Calculated properties

When the (211) surface of YWB4 (space group Pbam) is calculated with band alignment in G0W0 (on r²SCAN's bands) (remark: about 0.6 eV less on a face of like energy), the ionisation potential of the most stable crystal face from one-shot GW is 4.73 eV and the electron affinity χ at the G_0W_0 level is 4.34 eV.

We ran G0W0 from r²SCAN, with the vacuum from r²SCAN on the (100) surface of Ca3Hf2O7 (space group Cmc21) and found that its ionisation potential of the most stable crystal face from one-shot GW is 6.31 eV and its EA (G0W0, most stable surface) is -0.71 eV.

When the (10-11) surface of Ba7Zr(BO3)6 (space group R-3) is calculated with band alignment in G0W0 (on r²SCAN's bands) (remark: from the mean of two faces 1.6 eV apart; about 1.2 eV less on a face of like energy), the ionisation potential of the most stable crystal face from one-shot GW is 6.66 eV and the EA (G0W0, most stable surface) is -0.27 eV.

We ran band alignment in G0W0 (on r²SCAN's bands) on the (100) surface of Tl2ReTc3O16 (space group P-1) and found that its ionisation potential of the most stable crystal face from one-shot GW is 9.64 eV and its electron affinity χ at the G_0W_0 level is 5.64 eV.

We ran G0W0 from r²SCAN, with the vacuum from r²SCAN on the (11-1) surface of La4O4NF (space group P2/m) and found that its ionisation potential of the most stable crystal face from one-shot GW is 4.30 eV and its electron affinity χ at the G_0W_0 level is 0.86 eV.

We ran band alignment in G0W0 (on r²SCAN's bands) on the (100) surface of MgInF3 (space group Pm-3m) (remark: about 0.3 eV less on a face of like energy) and found that its ionisation potential of the most stable crystal face from one-shot GW is 6.95 eV and its EA (G0W0, most stable surface) is 1.78 eV.

When the (10-11) surface of Rb4Lu3BiO8 (space group P63/mmc) is calculated with band alignment in G0W0 (on r²SCAN's bands) (remark: a learned potential puts a cut that couldn't be used 0.07 J/m² lower), the ionisation potential of the most stable crystal face from one-shot GW is 4.78 eV and the electron affinity χ at the G_0W_0 level is 0.34 eV.

We ran band alignment in G0W0 (on r²SCAN's bands) on the (001) surface of Ba2PtSi2O7 (space group P-421m) (remark: the crystal distorts in a learned potential) and found that its ionisation potential of the most stable crystal face from one-shot GW is 4.09 eV and its EA (G0W0, most stable surface) is -0.26 eV.